DFT results

When Ra$_2$LaSbO$_6$ (R-3) is calculated with optB88-vdW, the volume per atom is 17 Å³ per atom.

When Ti4InO2S (P-6m2) is calculated with HSE06 (remark: doubtful: the average over energy may be far from the value at the Fermi level itself, and can even change the other way), the mean density of states in a window of roughly ±0.2 eV centred on E$_F$ is 0.545 states/eV per atom.

When Sr$_2$As$_2$O$_2$S$_3$ (C2/m) is calculated with PBEsol, the calculated band-gap energy is 1.2 eV.

We ran r2SCAN on LaYNiCu (Amm2) and found that its a-axis lattice constant is 4.383 Å, its unit-cell edge length b is 3.810 Å, its lattice parameter c is 10.70 Å, its density is 6.508 g cm⁻³ and its ⟨d$_{NN}$⟩ is 2.771 Å.

We ran HSE06 on YLuPAsO$_8$ (I-4m2) and found that its calculated direct band gap is 6.420 eV.

When MoAl$_5$ (P-62m) is calculated with LDA, the mean density of states in a window of roughly ±0.2 eV centred on E$_F$ is 0.582 states/eV per atom.

When Sr$_2$BiSbO$_6$ (R-3) (at 8 GPa) is calculated with EV93, the one-third of the trace of the high-frequency dielectric tensor is 4.646, the long-wavelength index of refraction (isotropic average) is 2.155 and the extraordinary minus ordinary refractive index is -0.094.

When CdHgZn$_2$Se$_4$ (P3m1) (shear strain of +6.75% between the [11-20] and [1-100] directions) is calculated with PET-OMAD-S (machine-learned potential), the ΔE vs. the undeformed cell is 6.140 meV/atom and the shear component of the stress tensor is 1.127 GPa.

We ran PBEsol+D3 on Na2BaSrAs2 (P-4m2) and found that its formation energy from the elements is -0.8 eV per atom.

When Li3PS4 (I-43m) is calculated with PBEsol, the volume per atom is 17 Å³ per atom.

When BaIrSnO$_6$ (P312) is calculated with HSE06 (remark: not the ground state), the calculated band-gap energy is 1.3 eV.

We ran LDA on MgCdZn2S4 (P-42m) (-1% biaxial strain in the (001) plane) and found that its ΔE vs. the undeformed cell is 0.935 meV/atom and its average in-plane stress (tensile positive) is -0.728 GPa.

We ran PBEsol on BaPtInSn$_2$ (Imm2) and found that its formation energy from the elements is -0.7 eV per atom.

When SnSi$_3$ (P-3m1) (+4.5% uniaxial deformation along [0001]) is calculated with MS0, the ΔE vs. the undeformed cell is 23.73 meV/atom and the σ$_{uniaxial}$ (tensile > 0) is 7.462 GPa.

When ZrPd2In (Fm-3m) is calculated with RPA@r2SCAN, the formation energy from the elements is -0.8 eV per atom.

We ran r2SCAN on SrCaS6 (P-4) and found that its ε(0) is 16.